Calculated properties

With HSE06, we obtain for an Ag-on-Ba antisite in BaYAgSe3 (space group Cmcm) a (1−/0) CTL above the VBM of 0.03 eV and a (1−/0) CTL below the CBM of 2.04 eV.